DFT results

compound & system & functional & remark & log10 of the equilibrium fractional coverage by the intact molecule, ignoring reactions (250 °C) \\
\hline
clean (0001) facet of Ru & bis(cyclopentadienyl)ruthenium adsorbed on a full inhibitor layer of pyridine (bound by pyridine → pyridine*; 2.5 per nm²), less one molecule per cell,, 1.57 nm² cell, gas at 10 Pa & transition-state theory on rev-vdW-DF2//r2SCAN+rVV10 & not checked against measurements; with estimated vibrations & -6.6 \\
amorphous SiO2 with 4.1 OH per nm² & butylphosphonic acid adsorbed, 1.45 nm² cell, gas at 10 Pa & transition-state theory on optB88-vdW//r2SCAN+rVV10 & not checked against measurements; one patch of a glass that a learned potential made; the slab has a lower form & -0.6 \\
clean (110) facet of W & tricarbonyl(cycloheptatriene)molybdenum adsorbed on a full inhibitor layer of acetylacetone (enol) (bound by Hacac → C5H7O2* + ½ H2; 2.7 per nm²), 1.48 nm² cell, gas at 10 Pa & transition-state theory on r2SCAN+rVV10 & not checked against measurements; with estimated vibrations & -8.5 \\
a-Si$_3$N$_4$ (F: 4.3 nm⁻², NH: 4.3 nm⁻²) & (cyclopentadienyl)tris(dimethylamido)hafnium adsorbed, 1.16 nm² cell, gas at 10 Pa & transition-state theory on HSE06-D3(BJ)//r2SCAN+rVV10 & not checked against measurements; one patch of a glass that a learned potential made; the adsorbed molecule has a nearly broken bond; the slab has a lower form & -8.1 \\